First-principles data

LaAlTiO5 (C2/c), -1.5% biaxial strain in the (001) plane
functional: DFT-PBEsol
remark: doubtful
electron effective mass m*: 3.17 mₑ

C16H24Br4CuN2 (C2, No. 5)
functional: r2SCAN+D3(BJ)
formation energy from the elements: -0.24 eV atom⁻¹

Pb4GeTe5 (R-3m)
functional: DFT-r2SCAN
formation energy from the elements: -0.39 eV atom⁻¹

RbKZnTe (F-43m, No. 216)
functional: DFT-r2SCAN
cell volume per atom: 37.5 Å3/atom